r²SCAN+D4 gives Zn2Al3InO8 (space group R-3m) a m_e* of 0.33 m0. GGA-PBEsol predicts that YRb2CsI6 (space group R3, #146) (remark: doubtful) has a m_e* of 3.37 m0. r²SCAN predicts that CuAu-ordered GaAlN2 (space group P-4m2) (at 16 GPa) (remark: doubtful) has a m_e* of 0.37 m0. GGA-PBEsol gives InScK2I4Br2 (space group P-1, #2) (remark: doubtful) a m_e* of 0.89 m0. optB86b-vdW predicts that CaAlInO4 (space group P21/m) has a m_e* of 0.36 m0. HSE predicts that ScLu3S8 (space group P1, #1) has a m_e* of 0.43 m0. TASK predicts that YPO2S (space group P3m1, #156) (remark: doubtful) has a m_e* of 1.11 m0. GGA-PBEsol predicts that InZnCsF6 (space group P312, #149) has a m_e* of 0.61 m0. SCAN+rVV10 predicts that InCs2Sb (space group Amm2, #38) (remark: doubtful: the gap is so narrow that the bands may be inverted) has a m_e* of 0.83 m0. revTPSS predicts that MgZn2SeTe2 (space group P3m1) has a m_e* of 0.12 m0. GGA-PBEsol gives Ba2AuP (space group R-3m) a m_e* of 0.25 m0. r²SCAN gives MgCaSe2 (space group R3m, #160) a m_e* of 0.80 m0. DFT-LDA gives NaInS2 (space group P3m1) a m_e* of 0.19 m0. r²SCAN+rVV10 predicts that AsAt3 (space group R-3) has a m_e* of 0.29 m0. r²SCAN gives Nb2LiNaO4 (space group P-6m2, #187) (2/2 SL) a m_e* of 1.70 m0. HSE predicts that strontium orthosilicate (Sr2SiO4) (space group Fddd, #70) has a m_e* of 0.43 m0. GFN1-xTB (tight binding) gives B2NP (space group Pmn2_1, #31) (remark: doubtful) a m_e* of 1.65 m0. DFT-LDA gives SrLiAs (space group P-6m2, #187) a m_e* of 0.83 m0. r²SCAN predicts that AlCaNO (space group Pmc2_1, #26) has a m_e* of 0.38 m0. HSE gives CuSbS (space group Pnma, #62) a m_e* of 0.42 m0. DFT-LDA gives AlRhCl6 (space group C2, #5) (remark: doubtful) a m_e* of 1.77 m0. TASK predicts that InZnCuSe3 (space group Cm, #8) has a m_e* of 0.12 m0. GGA-PBEsol predicts that Ca2KRbP2 (space group P4mm, #99) has a m_e* of 0.28 m0. BEEF-vdW predicts that AgAlSnTe2S2 (space group C2) (remark: doubtful) has a m_e* of 0.21 m0. GLLB-SC predicts that Ca2SeF2 (space group I4/mmm) has a m_e* of 1.27 m0. r²SCAN predicts that TiLa2CaO6 (space group C2/m, #12) has a m_e* of 1.58 m0. r²SCAN+D3(BJ) predicts that Rb2CaCdF6 (space group Fm-3m) has a m_e* of 0.54 m0. BEEF-vdW gives SnPb3Se2S2 (space group C2/m, #12) (remark: doubtful) a m_e* of 0.15 m0. LDA (VWN) gives ScSr2SbO6 (space group I4/m, #87) a m_e* of 0.60 m0. GGA-PBEsol predicts that Na7BiO6 (space group R3) has a m_e* of 0.36 m0. HSE gives Zn2NaKAs2 (space group P-3m1, #164) a m_e* of 0.11 m0. vdW-DF3-opt2 gives Cs3NbSe3Te (space group R3m) a m_e* of 1.16 m0.